DFT results

Task: estimate the DFT (r2SCAN) result for the 119Sn Mössbauer effect in Sn3Au4CuSr2 (space group P-4m2, tetragonal).
Answer: mean isomer shift against CaSnO3 or SnO2 1.85 mm/s

Q: What does DFT (r2SCAN) give for the 119Sn Mössbauer effect in Sn2Ir2Sr3 (space group Pbcm, orthorhombic)?
A: The mean isomer shift against CaSnO3 or SnO2 is 1.73 mm/s.

Q: What does r²SCAN+rVV10 give for the 119Sn Mössbauer effect in Sn2SiSe4 (space group P21/c, monoclinic)?
A: The mean isomer shift against CaSnO3 or SnO2 is 3.59 mm/s.

Q: What does r²SCAN+rVV10 give for the 119Sn Mössbauer effect in SnKS4 (space group P21/c, monoclinic)?
A: The mean isomer shift against CaSnO3 or SnO2 is 1.28 mm/s.